First-principles data

Crystal & Case & Method & Remark & Surface stress along the 2.98 Å cell edge (tensile positive) [N/m] & Surface stress f$_⊥$ (perpendicular to the 2.98 Å cell edge, positive for tension) [N/m] & Unsigned shear surface stress along the cell's 2.98 Å side [N/m] \\
\hline
isolated GaN(110) slab of 9 cation planes built from the B1 (Fm-3m) phase & before adsorption & r2SCAN+rVV10 & not checked against measurements; it may have no barrier to the lower form; only metastable & -5.27 & 7.54 & 0.02 \\